compound	symmetry	case	theory	remark	CQ(²⁵Mg) [MHz]
MgO	Fm-3m	Ga on Mg's site next to N on O's site, charge +1, spin 1/2, about C2v symmetry, nucleus: Mg with 5 O at 2.04 to 2.13 Å and 1 N at 2.17 Å, 2.17 Å from the atom with the most spin, mean of 4 alike	DD-PBE0 on HSE06 geometries	the sign means little, as η is near 1	-1.21